DFT results

amorphous SiO$_2$ with 4.1 OH/nm², reaction Ru(tmm)(CO)3 → Ru(tmm)(CO)2* + CO (Ru(tmm)(CO)3 = tricarbonyl(trimethylenemethane)ruthenium), 1.45 nm² supercell by ωB97M-V//r2SCAN+rVV10 (remark: r2SCAN+rVV10 missed its lab check on barriers; one patch of a glass that a learned potential made; the saddle may be that of another motion; the slab has a lower form) → E$_{TS}$ − E(separated reactants) 0.84 eV